First-principles data

PBE+D3 predicts that neutral v_N (site 3 of 8) in ordered Sn1.5Ge0.5SiN4 (Pm) (28-atom simulation cell) (remark: doubtful: the moment doesn't fit the electron count, so bands are partly filled on this k-mesh) has a total magnetization of the cell of 0.900 μB and a largest single-site spin moment (m_max) of 0.467 μB.

HSE06@PBE gives an atomically thin sheet of CdI2-type stannic selenide (2 layers thick) a calculated Eg of 1.23 eV. Experiment gives SnSe2 (P-3m1) a band gap of 1.0 eV (n-type).